Simulation summary

## CsK2Cu2Cl7 (Ccce), double counting: following, kelvin: 600
PBEsol+DMFT at 600 K results
magnetic-ion character at the poorer band edge in DMFT, set to 0 if gapless or if a wide band determines the gap: 0.0 %

## V3Tc2F15 (P1)
r2SCAN+U results
mean atomic volume: 13.0 Å³/atom

## Bi₂PdNaCs (Cmcm, #63)
r2SCAN+rVV10 results
density: 6.84 g cm⁻³
formation energy with respect to competing phases: 14 meV per atom
E_coh per atom: 2.73 eV atom⁻¹

## FeMnGd₂C₄ (P-4m2, #115)
r2SCAN results
density: 8.03 g cm⁻³
formation energy with respect to competing phases: 103 meV per atom
E_coh per atom: 5.98 eV atom⁻¹
DOS at the Fermi level: 0.39 per eV per atom

## Sn (tin) (Cmce, #64), nonmagnetic calculation
r2SCAN results
enthalpy of formation: 0.11 eV atom⁻¹
measured: Sn (grey, Fd-3m): formation enthalpy -2.1 kJ/mol (relative to white Sn)

## Ti2InN (P63/mmc)
r2SCAN results
density: 6.52 g cm⁻³
formation energy with respect to competing phases: -52 meV per atom
E_coh per atom: 5.35 eV atom⁻¹
DOS at the Fermi level: 0.56 per eV per atom
measured: density 6.54 g/cm³ (theoretical density from lattice parameters)

## Fe₄TiP₂ (P4₂/mnm, #136)
r2SCAN results
magnetic moment: 1.30 Bohr magnetons per atom

## Ti₆YCl₁₆ (Pnnm, #58)
r2SCAN+rVV10 results
enthalpy of formation: -2.02 eV atom⁻¹

## PbS₂O₇ (lead pyrosulfate) (P-1, #2)
r2SCAN+rVV10 results
mean atomic volume: 13.7 Å³/atom

## wolframite-type magnesium tungstate (P2/c, #13), nonmagnetic calculation
r2SCAN results
enthalpy of formation: -2.65 eV atom⁻¹
measured: MgWO4 (P2/c): formation enthalpy -345.2 kcal/mol (298 K)

## Ru₄ReTa₅ (R-3m, #166)
PBE results
enthalpy of formation: -0.32 eV atom⁻¹

## HgMgF₃ (R-3m, #166)
r2SCANh results
mean atomic volume: 12.4 Å³/atom

## Pd₂K₃F₁₂ (P-4m2, #115)
r2SCAN results
reaction energy for F₂ evolution: 0.66 eV per molecule
mass of F₂ liberated in step 1 per unit mass of starting material: 3.4 %

## NbBeKO₄ (P6₃, #173)
r2SCANh results
computed bandgap: 5.89 eV

## Mo₅Sm₆Te₂₈ (Cm, #8)
r2SCAN results
remark: 4f moments left out
magnetic moment: 0.00 Bohr magnetons per atom

## Mg3Si7B48S17 (P1)
a learned potential, on a structure that the potential relaxed and DFT didn't results
volume of the MLFF-optimized structure without DFT optimization: 12.00 Å³/atom
ΔEf with both energy and relaxation from an ML potential instead of DFT: -0.367 eV atom⁻¹
energy relative to competing phases from a machine-learning potential, on a geometry optimized with the potential but not with DFT: 85 meV per atom